Calculated properties

* MgBeSi<sub>2</sub>P<sub>4</sub> (I-4): the study of doping limits (r²SCAN, against HSE06's band edges) depth of the n-type pinning level below the bottom of the conduction band -0.21 eV, p-type pinning level E<sub>pin</sub> − E<sub>VBM</sub> 0.81 eV, max(n-type doping limit below CBM, p-type doping limit above VBM) 0.81 eV
* Cu<sub>2</sub>BeSnTe<sub>4</sub> (I-4): the study of doping limits (r²SCAN, against HSE06's band edges) depth of the n-type pinning level below the bottom of the conduction band 0.28 eV, p-type pinning level E<sub>pin</sub> − E<sub>VBM</sub> -0.15 eV, lower of the n-type and p-type doping limits -0.15 eV
* K5Au3Hf4O12 (P-62m): the study of doping limits (r²SCAN, against HSE06's band edges) depth of the n-type pinning level below the bottom of the conduction band 2.81 eV
* Li<sub>4</sub>BaAs<sub>2</sub> (R-3m): the study of doping limits (r²SCAN, against HSE06's band edges) depth of the n-type pinning level below the bottom of the conduction band -0.80 eV
* ScWN<sub>3</sub> (R3c): the study of doping limits (r²SCAN, against HSE06's band edges) depth of the n-type pinning level below the bottom of the conduction band 0.13 eV, p-type pinning level E<sub>pin</sub> − E<sub>VBM</sub> 1.59 eV
* DyAl<sub>3</sub>C<sub>3</sub> (Pnma): the study of doping limits (r²SCAN+rVV10, against HSE06's band edges) depth of the n-type pinning level below the bottom of the conduction band -1.46 eV
* chalcopyrite AgAlSe2 (I-42d): the study of doping limits (r²SCAN, against HSE06's band edges) depth of the n-type pinning level below the bottom of the conduction band 0.80 eV, p-type pinning level E<sub>pin</sub> − E<sub>VBM</sub> -0.15 eV, lower of the n-type and p-type doping limits -0.15 eV
* CaY<sub>3</sub>ZnInSe<sub>8</sub> (Pmc2<sub>1</sub>): the study of doping limits (r²SCAN+rVV10, against HSE06's band edges) depth of the n-type pinning level below the bottom of the conduction band 0.82 eV, p-type pinning level E<sub>pin</sub> − E<sub>VBM</sub> 1.05 eV, lower of the n-type and p-type doping limits 0.82 eV
* AgBO2 (Cc): the study of doping limits (r²SCAN, against HSE06's band edges) depth of the n-type pinning level below the bottom of the conduction band 1.30 eV, p-type pinning level E<sub>pin</sub> − E<sub>VBM</sub> -0.37 eV
* BiSbS<sub>3</sub> (Pnma): the study of doping limits (r²SCAN+rVV10, against HSE06's band edges) depth of the n-type pinning level below the bottom of the conduction band 0.08 eV, p-type pinning level E<sub>pin</sub> − E<sub>VBM</sub> 0.49 eV
* ThTi2O6 (P-31m): the study of doping limits (r²SCAN, against HSE06's band edges) depth of the n-type pinning level below the bottom of the conduction band 0.09 eV
* BaCaSi (Pnma): the study of doping limits (r²SCAN+rVV10, against HSE06's band edges) depth of the n-type pinning level below the bottom of the conduction band -0.86 eV
* HfGeSe<sub>3</sub> (Pnma): the study of doping limits (r²SCAN+rVV10, against HSE06's band edges) depth of the n-type pinning level below the bottom of the conduction band 0.12 eV, p-type pinning level E<sub>pin</sub> − E<sub>VBM</sub> -0.09 eV, lower of the n-type and p-type doping limits -0.09 eV
* CaCu<sub>2</sub>ZrO<sub>4</sub> (Pbcm): the study of doping limits (r²SCAN, against HSE06's band edges) depth of the n-type pinning level below the bottom of the conduction band 1.95 eV
* Hf<sub>2</sub>ZrN<sub>4</sub> (Cmcm): the study of doping limits (r²SCAN, against HSE06's band edges) depth of the n-type pinning level below the bottom of the conduction band -1.49 eV, p-type pinning level E<sub>pin</sub> − E<sub>VBM</sub> 0.37 eV
* Ba<sub>3</sub>Sr<sub>6</sub>Mg<sub>6</sub>Cu<sub>6</sub>As<sub>4</sub>P<sub>8</sub> (C2/m): the study of doping limits (r²SCAN, against HSE06's band edges) depth of the n-type pinning level below the bottom of the conduction band 0.03 eV, p-type pinning level E<sub>pin</sub> − E<sub>VBM</sub> -1.05 eV
* K2NiF4-type strontium orthotitanate: the study of doping limits (r²SCAN, against HSE06's band edges) depth of the n-type pinning level below the bottom of the conduction band -1.49 eV
* Hg<sub>2</sub>CdTe<sub>3</sub> (Cc): the study of doping limits (r²SCAN+rVV10, against HSE06's band edges) depth of the n-type pinning level below the bottom of the conduction band -0.42 eV, p-type pinning level E<sub>pin</sub> − E<sub>VBM</sub> -0.32 eV
* Li2TbYTe4 (Cm): the study of doping limits (r²SCAN+rVV10, against HSE06's band edges) depth of the n-type pinning level below the bottom of the conduction band -0.65 eV
* Cs2K7Sb3 (P-3m1): the study of doping limits (r²SCAN, against HSE06's band edges) depth of the n-type pinning level below the bottom of the conduction band 0.56 eV
* KLaCuH<sub>5</sub> (Ama2): the study of doping limits (r²SCAN, against HSE06's band edges) depth of the n-type pinning level below the bottom of the conduction band 0.49 eV
* Zn<sub>2</sub>Al<sub>2</sub>S<sub>5</sub> (P2<sub>1</sub>): the study of doping limits (r²SCAN, against HSE06's band edges) depth of the n-type pinning level below the bottom of the conduction band 1.19 eV, p-type pinning level E<sub>pin</sub> − E<sub>VBM</sub> 1.25 eV
* Ag<sub>2</sub>HgSnTeS<sub>3</sub> (Cm): the study of doping limits (r²SCAN+rVV10, against HSE06's band edges) depth of the n-type pinning level below the bottom of the conduction band -0.05 eV, p-type pinning level E<sub>pin</sub> − E<sub>VBM</sub> 0.16 eV, max(n-type doping limit below CBM, p-type doping limit above VBM) 0.16 eV
* P<sub>2</sub>Se<sub>3</sub> (diphosphorus triselenide) (P2<sub>1</sub>/c): the study of doping limits (r²SCAN+rVV10, against HSE06's band edges) depth of the n-type pinning level below the bottom of the conduction band 0.34 eV